Calculated properties

With HSE06, we obtain for Feᵢ in diamond cubic Si (ground-state structure at each charge state q) a formation energy relative to the unstrained crystal at -1.5% hydrostatic volume strain, charge +1, Fermi energy at the valence band edge of 52 meV, a formation energy relative to the unstrained crystal at +1.5% hydrostatic volume strain, charge +1, Fermi energy at the valence band edge of -50 meV, an E_f(ε) − E_f(0) for charge state q = +1 with EF at the VBM, biaxial strain ε = -2% in the (001) plane, most favorable orientation of 182 meV, an E_f(ε) − E_f(0) for charge state q = +1 with EF at the VBM, biaxial strain ε = +2% in the (001) plane, most favorable orientation of 82 meV, a ΔE_form (-1% strain, uniaxial stress ∥ [110], q = +1, EF at VBM, most stable orientation) of 90 meV and a ΔE_form (+1% strain, uniaxial stress ∥ [110], q = +1, EF at VBM, most stable orientation) of 15 meV.

With HSE06, we obtain for Oᵢ in cubic GaAs (ground-state structure at each charge state q) a formation energy relative to the unstrained crystal at -1.5% hydrostatic volume strain, charge -2, Fermi energy at the valence band edge of 51 meV, an E_f(ε) − E_f(0) for charge state q = -2 with EF at the VBM, biaxial strain ε = -2% in the (001) plane, most favorable orientation of -82 meV and a ΔE_form (-1% strain, uniaxial stress ∥ [110], q = -2, EF at VBM, most stable orientation) of -102 meV.

Calculations on Ga on Ni's site in MnP-type NiSi [Pnma] with PBEsol (remark: not checked against measurements) yield a ΔEf at a hydrostatic volume change ΔV/V0 = -1.5% of 123 meV, a ΔEf at a hydrostatic volume change ΔV/V0 = +1.5% of -121 meV, a change in defect formation energy at -2% biaxial strain in the (001) plane of 262 meV, a change in defect formation energy at +2% biaxial strain in the (001) plane of -274 meV, a formation energy relative to the unstrained crystal at -1% strain under [100] uniaxial stress of 3 meV and a formation energy relative to the unstrained crystal at +1% strain under [100] uniaxial stress of -8 meV.

Calculations on Al on Co's site in B20 CoSi [P213] with PBEsol (remark: not checked against measurements) yield a ΔEf at a hydrostatic volume change ΔV/V0 = -1.5% of 158 meV, a ΔEf at a hydrostatic volume change ΔV/V0 = +1.5% of -154 meV, a change in defect formation energy at -2% biaxial strain in the (001) plane of 261 meV, a change in defect formation energy at +2% biaxial strain in the (001) plane of -242 meV, a formation energy relative to the unstrained crystal at -1% strain under [100] uniaxial stress of 46 meV and a formation energy relative to the unstrained crystal at +1% strain under [100] uniaxial stress of -45 meV.

With HSE06, we obtain for the C_O–Al_In pair in bixbyite In₂O₃ (ground-state structure at each charge state q) (remark: not checked against measurements) a formation energy relative to the unstrained crystal at -1.5% hydrostatic volume strain, charge +4, Fermi energy at the valence band edge of 240 meV, a formation energy relative to the unstrained crystal at +1.5% hydrostatic volume strain, charge +4, Fermi energy at the valence band edge of -247 meV, an E_f(ε) − E_f(0) for charge state q = +4 with EF at the VBM, biaxial strain ε = -2% in the (001) plane, most favorable orientation of 180 meV, an E_f(ε) − E_f(0) for charge state q = +4 with EF at the VBM, biaxial strain ε = +2% in the (001) plane, most favorable orientation of -381 meV, a ΔE_form (-1% strain, uniaxial stress ∥ [110], q = +4, EF at VBM, most stable orientation) of -15 meV and a ΔE_form (+1% strain, uniaxial stress ∥ [110], q = +4, EF at VBM, most stable orientation) of -103 meV.

With HSE06, we obtain for v_Al in rhombohedral AlLaO₃ [R3̄c, rhombohedral] (ground-state structure at each charge state q) (remark: rough, as the host's stress is far from linear; not checked against measurements) a formation energy relative to the unstrained crystal at -1.5% hydrostatic volume strain, charge -3, Fermi energy at the valence band edge of 178 meV, a formation energy relative to the unstrained crystal at +1.5% hydrostatic volume strain, charge -3, Fermi energy at the valence band edge of -189 meV, a formation enthalpy change of the defect in charge state -3 with +2% equibiaxial strain in the (001) plane, Fermi energy at the valence-band edge of -715 meV, a ΔEf (q = -3, EF = E_VBM) at -1% strain under uniaxial stress along [100] of -198 meV and a ΔEf (q = -3, EF = E_VBM) at +1% strain under uniaxial stress along [100] of -143 meV.

Calculations on the v_Ga–P_N pair in wurtzite GaN [P6₃mc, hexagonal] (ground-state structure at each charge state q) with HSE06 (remark: not checked against measurements) yield a formation energy relative to the unstrained crystal at -1.5% hydrostatic volume strain, charge -3, Fermi energy at the valence band edge of 225 meV, a formation energy relative to the unstrained crystal at +1.5% hydrostatic volume strain, charge -3, Fermi energy at the valence band edge of -238 meV, a formation enthalpy change of the defect in charge state -3 with -2% equibiaxial strain in the (001) plane, Fermi energy at the valence-band edge of 187 meV, a formation enthalpy change of the defect in charge state -3 with +2% equibiaxial strain in the (001) plane, Fermi energy at the valence-band edge of -777 meV, a ΔE_form (-1% strain, uniaxial stress ∥ [100], q = -3, EF at VBM, most stable orientation) of -80 meV and a ΔE_form (+1% strain, uniaxial stress ∥ [100], q = -3, EF at VBM, most stable orientation) of -181 meV.

With HSE06, we obtain for the Zn_Ga–W_In pair in ZnGaInO₄ [P2/m, monoclinic] (ordered cation arrangement, most stable geometry at each charge q) (remark: not checked against measurements) a formation energy relative to the unstrained crystal at -1.5% hydrostatic volume strain, charge +2, Fermi energy at the valence band edge of 151 meV, a formation energy relative to the unstrained crystal at +1.5% hydrostatic volume strain, charge +2, Fermi energy at the valence band edge of -165 meV, a formation enthalpy change of the defect in charge state +2 with -2% equibiaxial strain in the (001) plane, Fermi energy at the valence-band edge of -371 meV, a formation enthalpy change of the defect in charge state +2 with +2% equibiaxial strain in the (001) plane, Fermi energy at the valence-band edge of 264 meV, a ΔEf (q = +2, EF = E_VBM) at -1% strain under uniaxial stress along [100] of -8 meV and a ΔEf (q = +2, EF = E_VBM) at +1% strain under uniaxial stress along [100] of -7 meV.

Calculations on Hᵢ in zinc-blende GaP [F4̄3m, cubic] (ground-state structure at each charge state q) with HSE06 (remark: not checked against measurements) yield a formation energy relative to the unstrained crystal at -1.5% hydrostatic volume strain, charge -1, Fermi energy at the valence band edge of 18 meV, a formation energy relative to the unstrained crystal at +1.5% hydrostatic volume strain, charge -1, Fermi energy at the valence band edge of -21 meV, an E_f(ε) − E_f(0) for charge state q = -1 with EF at the VBM, biaxial strain ε = -2% in the (001) plane, most favorable orientation of -53 meV, an E_f(ε) − E_f(0) for charge state q = -1 with EF at the VBM, biaxial strain ε = +2% in the (001) plane, most favorable orientation of -167 meV, a ΔE_form (-1% strain, uniaxial stress ∥ [110], q = -1, EF at VBM, most stable orientation) of -62 meV and a ΔE_form (+1% strain, uniaxial stress ∥ [110], q = -1, EF at VBM, most stable orientation) of -49 meV.

With HSE06, we obtain for W_Si in 4H-SiC (ground-state structure at each charge state q) (remark: not checked against measurements) a formation energy relative to the unstrained crystal at -1.5% hydrostatic volume strain, charge +2, Fermi energy at the valence band edge of 120 meV, a formation energy relative to the unstrained crystal at +1.5% hydrostatic volume strain, charge +2, Fermi energy at the valence band edge of -116 meV, a formation enthalpy change of the defect in charge state +2 with -2% equibiaxial strain in the (001) plane, Fermi energy at the valence-band edge of 524 meV, a formation enthalpy change of the defect in charge state +2 with +2% equibiaxial strain in the (001) plane, Fermi energy at the valence-band edge of -198 meV, a ΔE_form (-1% strain, uniaxial stress ∥ [100], q = +2, EF at VBM, most stable orientation) of 206 meV and a ΔE_form (+1% strain, uniaxial stress ∥ [100], q = +2, EF at VBM, most stable orientation) of -6 meV.

Calculations on Ir on Ti's site in rock-salt TiN [Fm-3m] with PBEsol (remark: not checked against measurements) yield a ΔEf at a hydrostatic volume change ΔV/V0 = -1.5% of 59 meV, a ΔEf at a hydrostatic volume change ΔV/V0 = +1.5% of -56 meV, a change in defect formation energy at -2% biaxial strain in the (001) plane of 126 meV, a change in defect formation energy at +2% biaxial strain in the (001) plane of -119 meV, a formation energy relative to the unstrained crystal at -1% strain under [100] uniaxial stress of 26 meV and a formation energy relative to the unstrained crystal at +1% strain under [100] uniaxial stress of -26 meV.

Calculations on the Sn_Hf–F_O pair in monoclinic HfO₂ (ground-state structure at each charge state q) with HSE06 (remark: not checked against measurements) yield a formation energy relative to the unstrained crystal at -1.5% hydrostatic volume strain, charge -1, Fermi energy at the valence band edge of 273 meV, a formation energy relative to the unstrained crystal at +1.5% hydrostatic volume strain, charge -1, Fermi energy at the valence band edge of -265 meV, a formation enthalpy change of the defect in charge state -1 with -2% equibiaxial strain in the (001) plane, Fermi energy at the valence-band edge of 389 meV, a formation enthalpy change of the defect in charge state -1 with +2% equibiaxial strain in the (001) plane, Fermi energy at the valence-band edge of -455 meV, a ΔEf (q = -1, EF = E_VBM) at -1% strain under uniaxial stress along [100] of 116 meV and a ΔEf (q = -1, EF = E_VBM) at +1% strain under uniaxial stress along [100] of -124 meV.

With HSE06, we obtain for the Hᵢ–P_Si pair in beta-Si₃N₄ [P6₃/m, hexagonal] (ground-state structure at each charge state q) (remark: not checked against measurements) a formation energy relative to the unstrained crystal at -1.5% hydrostatic volume strain, charge -2, Fermi energy at the valence band edge of 151 meV, a formation energy relative to the unstrained crystal at +1.5% hydrostatic volume strain, charge -2, Fermi energy at the valence band edge of -169 meV, a formation enthalpy change of the defect in charge state -2 with -2% equibiaxial strain in the (001) plane, Fermi energy at the valence-band edge of 185 meV, a formation enthalpy change of the defect in charge state -2 with +2% equibiaxial strain in the (001) plane, Fermi energy at the valence-band edge of -318 meV, a ΔE_form (-1% strain, uniaxial stress ∥ [100], q = -2, EF at VBM, most stable orientation) of -32 meV and a ΔE_form (+1% strain, uniaxial stress ∥ [100], q = -2, EF at VBM, most stable orientation) of -71 meV.

With HSE06, we obtain for C_N in c-BN (ground-state structure at each charge state q) (remark: not checked against measurements) a ΔE^f (q = 0, hydrostatic, ΔV/V0 = -1.5%) of 82 meV, a ΔE^f (q = 0, hydrostatic, ΔV/V0 = +1.5%) of -82 meV, an E_f(ε) − E_f(0) for charge state q = 0, biaxial strain ε = -2% in the (001) plane, most favorable orientation of 102 meV, an E_f(ε) − E_f(0) for charge state q = 0, biaxial strain ε = +2% in the (001) plane, most favorable orientation of -208 meV, a change in defect formation energy at -1% strain under uniaxial stress along [110] for charge state 0, most favorable orientation of 19 meV and a change in defect formation energy at +1% strain under uniaxial stress along [110] for charge state 0, most favorable orientation of -54 meV.

With HSE06, we obtain for the v_O–v_O pair in zircon-type HfSiO₄ (ground-state structure at each charge state q) (remark: not checked against measurements) a formation energy relative to the unstrained crystal at -1.5% hydrostatic volume strain, charge +4, Fermi energy at the valence band edge of 115 meV, a formation energy relative to the unstrained crystal at +1.5% hydrostatic volume strain, charge +4, Fermi energy at the valence band edge of -128 meV, a formation enthalpy change of the defect in charge state +4 with -2% equibiaxial strain in the (001) plane, Fermi energy at the valence-band edge of 169 meV, a formation enthalpy change of the defect in charge state +4 with +2% equibiaxial strain in the (001) plane, Fermi energy at the valence-band edge of -242 meV, a ΔE_form (-1% strain, uniaxial stress ∥ [100], q = +4, EF at VBM, most stable orientation) of 52 meV and a ΔE_form (+1% strain, uniaxial stress ∥ [100], q = +4, EF at VBM, most stable orientation) of -69 meV.

With HSE06, we obtain for Ru_Ga in CuAu-I ordered GaInAs₂ [P4̄m2, tetragonal] (ordered alloy, ground-state structure in each charge state) (remark: not checked against measurements) a formation energy relative to the unstrained crystal at -1.5% hydrostatic volume strain, charge +1, Fermi energy at the valence band edge of -22 meV, a formation energy relative to the unstrained crystal at +1.5% hydrostatic volume strain, charge +1, Fermi energy at the valence band edge of 22 meV, a formation enthalpy change of the defect in charge state +1 with -2% equibiaxial strain in the (001) plane, Fermi energy at the valence-band edge of 29 meV, a formation enthalpy change of the defect in charge state +1 with +2% equibiaxial strain in the (001) plane, Fermi energy at the valence-band edge of 10 meV, a change in defect formation energy at -1% strain under uniaxial stress along [100] of the tetragonal cell for charge state +1, most favorable orientation, Fermi level at the VBM of 45 meV and a change in defect formation energy at +1% strain under uniaxial stress along [100] of the tetragonal cell for charge state +1, most favorable orientation, Fermi level at the VBM of 28 meV.

Calculations on the Hᵢ–v_Al pair in α-Al₂O₃ [R3̄c, rhombohedral] (ground-state structure at each charge state q) with HSE06 (remark: the spin is unsure; the supercell may bias an open shell's anisotropy; not checked against measurements) yield a ΔE^f (q = 0, hydrostatic, ΔV/V0 = -1.5%) of 80 meV, a ΔE^f (q = 0, hydrostatic, ΔV/V0 = +1.5%) of -93 meV, an E_form(ε_biax = -2%) − E_form(ε_biax = 0), (001) plane, q = 0 of 2 meV, an E_form(ε_biax = +2%) − E_form(ε_biax = 0), (001) plane, q = 0 of -177 meV, a change in defect formation energy at -1% strain under uniaxial stress along [100] for charge state 0, most favorable orientation of -7 meV and a change in defect formation energy at +1% strain under uniaxial stress along [100] for charge state 0, most favorable orientation of -34 meV.

With HSE06, we obtain for S_O in periclase (MgO) (ground-state structure at each charge state q) (remark: not checked against measurements) a formation energy relative to the unstrained crystal at -1.5% hydrostatic volume strain, charge +2, Fermi energy at the valence band edge of 331 meV, a formation energy relative to the unstrained crystal at +1.5% hydrostatic volume strain, charge +2, Fermi energy at the valence band edge of -324 meV, an E_f(ε) − E_f(0) for charge state q = +2 with EF at the VBM, biaxial strain ε = -2% in the (001) plane, most favorable orientation of 703 meV, an E_f(ε) − E_f(0) for charge state q = +2 with EF at the VBM, biaxial strain ε = +2% in the (001) plane, most favorable orientation of -540 meV, a ΔE_form (-1% strain, uniaxial stress ∥ [110], q = +2, EF at VBM, most stable orientation) of 106 meV and a ΔE_form (+1% strain, uniaxial stress ∥ [110], q = +2, EF at VBM, most stable orientation) of -163 meV.

Calculations on N_O in cuprite Cu₂O (ground-state structure at each charge state q) with HSE06 (remark: the supercell may bias an open shell's anisotropy; not checked against measurements) yield a formation energy relative to the unstrained crystal at -1.5% hydrostatic volume strain, charge +1, Fermi energy at the valence band edge of -16 meV, a formation energy relative to the unstrained crystal at +1.5% hydrostatic volume strain, charge +1, Fermi energy at the valence band edge of 17 meV, an E_f(ε) − E_f(0) for charge state q = +1 with EF at the VBM, biaxial strain ε = -2% in the (001) plane, most favorable orientation of -30 meV, a ΔE_form (-1% strain, uniaxial stress ∥ [110], q = +1, EF at VBM, most stable orientation) of 8 meV and a ΔE_form (+1% strain, uniaxial stress ∥ [110], q = +1, EF at VBM, most stable orientation) of 7 meV.

Calculations on Na_Al in wurtzite AlN (ground-state structure at each charge state q) with HSE06 (remark: not checked against measurements) yield a ΔE^f (q = 0, hydrostatic, ΔV/V0 = -1.5%) of 194 meV, a ΔE^f (q = 0, hydrostatic, ΔV/V0 = +1.5%) of -195 meV, an E_form(ε_biax = -2%) − E_form(ε_biax = 0), (001) plane, q = 0 of 341 meV, an E_form(ε_biax = +2%) − E_form(ε_biax = 0), (001) plane, q = 0 of -425 meV, a change in defect formation energy at -1% strain under uniaxial stress along [100] for charge state 0, most favorable orientation of 62 meV and a change in defect formation energy at +1% strain under uniaxial stress along [100] for charge state 0, most favorable orientation of -75 meV.

Calculations on the Hᵢ–B_Ge pair in diamond-cubic Ge (ground-state structure at each charge state q) with HSE06 yield a ΔE^f (q = 0, hydrostatic, ΔV/V0 = -1.5%) of -70 meV, a ΔE^f (q = 0, hydrostatic, ΔV/V0 = +1.5%) of 67 meV, an E_f(ε) − E_f(0) for charge state q = 0, biaxial strain ε = -2% in the (001) plane, most favorable orientation of -128 meV, an E_f(ε) − E_f(0) for charge state q = 0, biaxial strain ε = +2% in the (001) plane, most favorable orientation of 113 meV, a change in defect formation energy at -1% strain under uniaxial stress along [110] for charge state 0, most favorable orientation of -49 meV and a change in defect formation energy at +1% strain under uniaxial stress along [110] for charge state 0, most favorable orientation of 9 meV.

Calculations on the Oᵢ–C_Si pair in α-quartz SiO₂ [P3₂21, trigonal] (ground-state structure at each charge state q) with HSE06 (remark: not checked against measurements) yield a ΔE^f (q = 0, hydrostatic, ΔV/V0 = -1.5%) of -28 meV, a ΔE^f (q = 0, hydrostatic, ΔV/V0 = +1.5%) of 32 meV, an E_form(ε_biax = -2%) − E_form(ε_biax = 0), (001) plane, q = 0 of -99 meV, an E_form(ε_biax = +2%) − E_form(ε_biax = 0), (001) plane, q = 0 of 122 meV, a change in defect formation energy at -1% strain under uniaxial stress along [100] for charge state 0, most favorable orientation of -59 meV and a change in defect formation energy at +1% strain under uniaxial stress along [100] for charge state 0, most favorable orientation of -10 meV.

Calculations on Re_Ti in rock-salt TiC with PBEsol (remark: not checked against measurements) yield a ΔEf at a hydrostatic volume change ΔV/V0 = -1.5% of -29 meV, a ΔEf at a hydrostatic volume change ΔV/V0 = +1.5% of 32 meV, a change in defect formation energy at -2% biaxial strain in the (001) plane of -50 meV, a change in defect formation energy at +2% biaxial strain in the (001) plane of 76 meV, a formation energy relative to the unstrained crystal at -1% strain under [100] uniaxial stress of -12 meV and a formation energy relative to the unstrained crystal at +1% strain under [100] uniaxial stress of 14 meV.

Calculations on v_Co in Co [Fm3̄m, cubic] with RPBE (remark: this method missed its lab check) yield a ΔEf at a hydrostatic volume change ΔV/V0 = -1.5% of -64 meV, a ΔEf at a hydrostatic volume change ΔV/V0 = +1.5% of 56 meV, a change in defect formation energy at -2% biaxial strain in the (111) plane of -159 meV, a change in defect formation energy at +2% biaxial strain in the (111) plane of 77 meV, a formation energy relative to the unstrained crystal at -1% strain under [100] uniaxial stress of -17 meV and a formation energy relative to the unstrained crystal at +1% strain under [100] uniaxial stress of 5 meV.